3C-silicon carbide (F-43m), barium on the silicon site | r2SCAN with HSE06 band edges | ε(2+/+) − Ev: 0.96 eV | Ec − ε(2+/+): 1.27 eV | ε(+/0) − Ev: 1.46 eV | Ec − ε(+/0): 0.77 eV | ε(0/-) − Ev: 1.91 eV | Ec − ε(0/-): 0.32 eV
wollastonite (calcium metasilicate) (P-1), oxygen self-interstitial | r2SCAN with HSE06 band edges | ε(2+/+) − Ev: 0.43 eV | Ec − ε(2+/+): 6.23 eV | ε(+/0) − Ev: 1.19 eV | Ec − ε(+/0): 5.47 eV | ε(0/2-) − Ev: 3.29 eV | Ec − ε(0/2-): 3.38 eV
β-Ga2O3 (C2/m), interstitial O next to interstitial O | r²SCAN | ε(2+/0) − Ev: 0.44 eV | ε(0/2-) − Ev: 1.93 eV
InGaO3 (R-3), silicon on the gallium site | HSE | ε(+/0) − Ev: 3.40 eV | Ec − ε(+/0): 0.02 eV
Ba3(VO)2(PO4)4 (P-1), La on Ba's site, site 2i at 0.42 0.79 0.41 | HSE (remark: further charges may be stable) | ε(+/0) − Ev: 1.94 eV | Ec − ε(+/0): 1.28 eV
Bi6SeO12 (R-3), bismuth self-interstitial | HSE (remark: further charges may be stable) | ε(5+/3+) − Ev: 0.64 eV | Ec − ε(5+/3+): 2.39 eV | ε(3+/+) − Ev: 1.04 eV | Ec − ε(3+/+): 1.98 eV
alpha-Ga4GeO8 (C2/m), interstitial H | r2SCAN with HSE06 band edges | ε(+/-) − Ev: 3.92 eV | Ec − ε(+/-): 0.33 eV
alpha-Al2O3 (R-3c), C on Al's site next to a vacancy of Al | PBE0 (remark: C_Al–v_Al(-3) may not be converged; C_Al–v_Al(-4) may not be converged) | ε(3-/4-) − Ev: 6.91 eV
Cd4BeSe5 (I-4), beryllium self-interstitial | r2SCAN+rVV10 with HSE06 band edges (remark: further charges may be stable) | ε(2+/+) − Ev: 1.89 eV | Ec − ε(2+/+): 0.08 eV | ε(+/0) − Ev: 1.95 eV | Ec − ε(+/0): 0.02 eV
Sr2ZnPdO5 (Cmc21), strontium vacancy defect, Wyckoff position 4a (0, 0.1, 0) | r2SCAN with HSE06 band edges (remark: further charges may be stable) | ε(2+/0) − Ev: 0.15 eV | Ec − ε(2+/0): 1.76 eV | ε(0/2-) − Ev: 0.94 eV | Ec − ε(0/2-): 0.98 eV
Al7BN8 (Cm), carbon interstitial | r2SCAN with HSE06 band edges | ε(+/0) − Ev: 2.59 eV | Ec − ε(+/0): 2.49 eV | ε(0/-) − Ev: 3.56 eV | Ec − ε(0/-): 1.52 eV | ε(-/2-) − Ev: 3.93 eV | Ec − ε(-/2-): 1.16 eV
indium(III) telluride (I41md), fluorine on the tellurium site, 8b site (0, 0.24, 0.23) | r2SCAN+rVV10 with HSE06 band edges | ε(+/-) − Ev: 0.84 eV | Ec − ε(+/-): 1.08 eV
coesite (silica) (C2/c), aluminum on the silicon site, site (0.22, 0.41, 0.46), multiplicity 8, Wyckoff letter f | r2SCAN with HSE06 band edges (remark: further charges may be stable) | ε(0/-) − Ev: 2.34 eV | Ec − ε(0/-): 5.37 eV
2H-CuAlO2 (P63/mmc), Al vacancy | r2SCAN with HSE06 band edges (remark: further charges may be stable) | ε(2-/3-) − Ev: 1.32 eV | Ec − ε(2-/3-): 2.17 eV
La2Pd2O5 (P42/m), hydrogen interstitial | r2SCAN with HSE06 band edges | ε(+/-) − Ev: 2.31 eV | Ec − ε(+/-): 0.56 eV
actinium chloride (P63/m), chlorine self-interstitial | HSE | ε(+/0) − Ev: 1.94 eV | Ec − ε(+/0): 4.43 eV | ε(0/-) − Ev: 3.02 eV | Ec − ε(0/-): 3.35 eV